DFT results

compound & symmetry & system & method & mean outward shift of the defect site's first shell of neighbours [Å] & largest shift of a host atom [Å] \\
\hline
Ta$_{4}$Nb$_{2}$C$_{3}$ & P3m1, No. 156 & neutral Nb vacancy (VNb) (site 2 of 2), 36-site supercell & DFT (r2SCAN) & 0.061 & 0.080 \\
Ga$_{4}$NP$_{2}$As & P3m1, No. 156 & neutral antisite Ga on the As sublattice (GaAs), 32-site supercell & DFT (r2SCAN) & 0.028 & 0.075 \\